Calculated properties

formula  system  theory  remark  result
gas-phase abstraction from TiF₄ by GeH₃ to form TiF₃ and GeH₃F  -  ωB97X-D3(BJ)  -  entropy change from separated reactants to the transition state on the doublet potential energy surface at 298 K and 1 bar -132.3 J/(mol K); ΔZPE‡ (doublet, relative to separated reactants) 5.6 kJ mol⁻¹
homogeneous gas-phase protolytic reaction between SiH₂FI and HF producing SiH₂F₂ and HI  -  ωB97X-D3(BJ)  -  activation entropy at 298 K and 1 bar relative to the separated reactants on the singlet surface -138.6 J/(mol K); ZPE contribution to ΔH‡ relative to the separated reactants on the singlet surface 4.3 kJ mol⁻¹
gas-phase ligand exchange TiCpCl3 + SiH3N(CH3)2 → Ti(N(CH3)2)CpCl2 + SiH3Cl  -  ωB97X-D3(BJ)  -  activation entropy at 298 K and 1 bar relative to the separated reactants on the singlet surface -226.4 J/(mol K); ZPE contribution to ΔH‡ relative to the separated reactants on the singlet surface 8.1 kJ mol⁻¹
the gas-phase protolysis TaH(CH3)2Cl2 + H2 → TaH2(CH3)Cl2 + CH4  -  ωB97X-D3(BJ)  -  activation entropy at 298 K and 1 bar relative to the separated reactants on the singlet surface -128.3 J/(mol K); ZPE contribution to ΔH‡ relative to the separated reactants on the singlet surface 21.9 kJ mol⁻¹
bimolecular gas-phase exchange SiBr₄ + SiH₂Cl₂ → SiHBr₃ + SiHBrCl₂  -  ωB97X-D3(BJ)  -  activation entropy at 298 K and 1 bar relative to the separated reactants on the singlet surface -167.7 J/(mol K); ZPE contribution to ΔH‡ relative to the separated reactants on the singlet surface 3.4 kJ mol⁻¹
reaction SiBr₄(g) + SiHCl₃(g) → SiBr₃SiCl₃(g) + HBr(g)  -  ωB97X-D3(BJ)  -  activation entropy at 298 K and 1 bar relative to the separated reactants on the singlet surface -159.5 J/(mol K); ZPE contribution to ΔH‡ relative to the separated reactants on the singlet surface -6.4 kJ mol⁻¹
the gas-phase silylation MoF5 + SiHCl3 → Mo(SiCl3)F4 + HF  -  ωB97X-D3(BJ) (ωB97X-V for some structures)  -  entropy change from separated reactants to the transition state on the doublet potential energy surface at 298 K and 1 bar -176.7 J/(mol K); ΔZPE‡ (doublet, relative to separated reactants) -3.5 kJ mol⁻¹
gas-phase reaction between Zn(CH₃)₂ and atomic Cl yielding Zn(CH₂)(CH₃) and HCl by abstraction  -  ωB97X-D3(BJ)  -  entropy change from separated reactants to the transition state on the doublet potential energy surface at 298 K and 1 bar -96.5 J/(mol K); ΔZPE‡ (doublet, relative to separated reactants) -17.3 kJ mol⁻¹
gas-phase reaction Rh(C₂H₄)(acac) + HF → RhH(C₂H₄)(acac)F  acac: acetylacetonate  ωB97X-D3(BJ)  -  activation entropy at 298 K and 1 bar relative to the separated reactants on the singlet surface -143.4 J/(mol K); ZPE contribution to ΔH‡ relative to the separated reactants on the singlet surface 0.4 kJ mol⁻¹
homogeneous gas-phase protolytic reaction between MoOCl₂F₂ and HF producing MoOClF₃ and HCl  -  ωB97X-D3(BJ)  -  activation entropy at 298 K and 1 bar relative to the separated reactants on the singlet surface -147.1 J/(mol K); ZPE contribution to ΔH‡ relative to the separated reactants on the singlet surface -1.8 kJ mol⁻¹
the gas-phase protolysis SnCl2 + HBr → SnBrCl + HCl  -  ωB97X-D3(BJ)  -  activation entropy at 298 K and 1 bar relative to the separated reactants on the singlet surface -139.2 J/(mol K); ZPE contribution to ΔH‡ relative to the separated reactants on the singlet surface -2.3 kJ mol⁻¹
the gas-phase oxidative addition CoH(PF3)3 + CH4 → CoH2(CH3)(PF3)3  -  ωB97X-D3(BJ)  -  activation entropy at 298 K and 1 bar relative to the separated reactants on the singlet surface -146.5 J/(mol K); ZPE contribution to ΔH‡ relative to the separated reactants on the singlet surface 1.0 kJ mol⁻¹
the gas-phase protolysis BBr2I + HI → BBrI2 + HBr  -  ωB97X-D3(BJ)  -  activation entropy at 298 K and 1 bar relative to the separated reactants on the singlet surface -140.3 J/(mol K); ZPE contribution to ΔH‡ relative to the separated reactants on the singlet surface -4.0 kJ mol⁻¹
reaction IrCl₃(g) + SiHCl₃(g) → Ir(SiCl₃)Cl₂(g) + HCl(g)  -  ωB97X-D3(BJ)  -  transition-state entropy relative to the separated reactants at 298 K and 1 bar for the triplet pathway -168.5 J/(mol K); zero-point energy contribution to the activation enthalpy relative to the separated reactants on the triplet pathway -6.5 kJ mol⁻¹
the gas-phase ligand exchange Pt(CH3)2(CO)2 + AlH3 → PtH(CH3)(CO)2 + AlH2(CH3)  -  ωB97X-D3(BJ)  -  activation entropy at 298 K and 1 bar relative to the separated reactants on the singlet surface -162.5 J/(mol K); ZPE contribution to ΔH‡ relative to the separated reactants on the singlet surface 8.2 kJ mol⁻¹
the gas-phase ligand exchange Sb(N(CH3)2)3 + SiH2Cl2 → Sb(N(CH3)2)2Cl + SiH2ClN(CH3)2  -  ωB97X-D3(BJ)  -  activation entropy at 298 K and 1 bar relative to the separated reactants on the singlet surface -209.3 J/(mol K); ZPE contribution to ΔH‡ relative to the separated reactants on the singlet surface 10.2 kJ mol⁻¹
bimolecular gas-phase exchange TiH₃Cl + SiH₄ → TiH₄ + SiH₃Cl  -  ωB97X-D3(BJ)  -  activation entropy at 298 K and 1 bar relative to the separated reactants on the singlet surface -139.5 J/(mol K); ZPE contribution to ΔH‡ relative to the separated reactants on the singlet surface 8.6 kJ mol⁻¹
the gas-phase abstraction Ru(chd)(CO)3 + O → Ru(cyclo[CH2CHCHCHCHCH])(CO)3 + OH  chd: 1,3-cyclohexadiene  ωB97X-D3(BJ)  -  transition-state entropy relative to the separated reactants at 298 K and 1 bar for the triplet pathway -110.0 J/(mol K); zero-point energy contribution to the activation enthalpy relative to the separated reactants on the triplet pathway -15.1 kJ mol⁻¹
homogeneous gas-phase protolytic reaction between RuCl₃F and HF producing RuCl₂F₂ and HCl  -  ωB97X-D3(BJ)  a ground state's spin is unsure  activation entropy at 298 K and 1 bar (from separated reactants, quintet path) -131.7 J/(mol K); zero-point contribution to the activation enthalpy (from separated reactants, quintet path) -3.9 kJ/mol
gas-phase ligand exchange Hf(N(CH3)2)3Cp + Si2H6 → HfH(N(CH3)2)2Cp + CH3N(CH3)SiH2SiH3  -  ωB97X-D3(BJ)  -  activation entropy at 298 K and 1 bar relative to the separated reactants on the singlet surface -203.0 J/(mol K); ZPE contribution to ΔH‡ relative to the separated reactants on the singlet surface 12.9 kJ mol⁻¹
gas-phase protolysis Nb((CH3)3CN)(N(CH3)2)3 + H2O2 → Nb((CH3)3CN)(N(CH3)2)2(OOH) + HN(CH3)2  -  ωB97X-D3(BJ)  -  activation entropy at 298 K and 1 bar relative to the separated reactants on the singlet surface -183.2 J/(mol K); ZPE contribution to ΔH‡ relative to the separated reactants on the singlet surface 1.3 kJ mol⁻¹
the gas-phase oxidative addition IrH(PF3)3 + CH3OH → IrH2(CH3O)(PF3)3  -  ωB97X-D3(BJ)  -  activation entropy at 298 K and 1 bar relative to the separated reactants on the singlet surface -181.7 J/(mol K); ZPE contribution to ΔH‡ relative to the separated reactants on the singlet surface -4.8 kJ mol⁻¹
formation of RuH(OH)Cl₄ from RuCl₄ and H₂O by gas-phase oxidative addition  -  ωB97X-D3(BJ)  a ground state's spin is unsure; spin-contaminated  transition-state entropy relative to the separated reactants at 298 K and 1 bar for the triplet pathway -130.4 J/(mol K); zero-point energy contribution to the activation enthalpy relative to the separated reactants on the triplet pathway -3.4 kJ mol⁻¹
gas-phase protonolysis CpIn + PH₃ → In(PH₂) + CpH  -  ωB97X-D3(BJ)  -  activation entropy at 298 K and 1 bar relative to the separated reactants on the singlet surface -133.9 J/(mol K); ZPE contribution to ΔH‡ relative to the separated reactants on the singlet surface -5.2 kJ mol⁻¹